Computed values

| crystal | space group | system | method | result |
|---|---|---|---|---|
| WOs | Pmma | - | r2SCAN | cell volume per atom 15.0 Å3/atom |
| ZnAl4 | I4/m | spin-orbit: if heavy | linear response in r2SCAN | λ$_{e}$-ph 0.43 |
| Be$_{2}$TeSe | I$\bar{4}$2d, tetragonal | - | r2SCAN | formation energy -0.67 eV atom⁻¹ |
| KNbS2 | P-6m2 | - | r2SCAN+rVV10, without spin-orbit coupling, at 300 K | electron effective mass for density of states calculations 4.10 m_0; hole DOS mass 0.57 m_0 |